{"compound": "V2MoFe (110)", "space_group": "Fm-3m, #225", "system": "8.3 Å thick layer", "method": "DFT-LDA", "work function [eV]": 4.95}
{"compound": "TaRh2Zn (100)", "space_group": "I4/mmm, #139", "system": "6.1 Å thick layer", "method": "r²SCAN+SOC", "work function [eV]": 4.59}
{"compound": "Ti4Nb3 (101)", "space_group": "I4/mmm, #139", "system": "9.7 Å thick layer", "method": "HSE", "work function [eV]": 3.52}
{"compound": "TiAgAl2 (110)", "space_group": "P4mm, #99", "system": "6.3 Å thick layer", "method": "r²SCAN+SOC", "work function [eV]": 4.17}
{"compound": "TiTa2NbC4 (100)", "space_group": "I-4m2, #119", "system": "6.6 Å thick layer", "method": "r²SCAN+SOC", "work function [eV]": 3.39}
{"compound": "TaPd", "space_group": "P4/nmm", "system": "(100) surface, 4.9 Å film", "method": "r²SCAN", "work function [eV]": 4.13}
{"compound": "Sr2Ag3In6", "space_group": "P-62m", "system": "(10-10) surface, 21.9 Å film", "method": "HSE", "work function [eV]": 3.38}
{"compound": "Zr3PtNi2Zn3", "space_group": "P-62m", "system": "(10-10) surface, 18.0 Å film", "method": "HSE", "work function [eV]": 3.76}